[r2SCAN with HSE06 band edges] 4H-silicon carbide, La atom occupying a C lattice site, on the 2b site with 4 Si neighbours at a mean 1.88 Å (remark: less sure for a partly filled d or f shell; the host's gap may be too narrow; this method missed its lab check): acceptor ionization energy (0/-) = 2.34 eV, (0/-) CTL below the CBM = 0.80 eV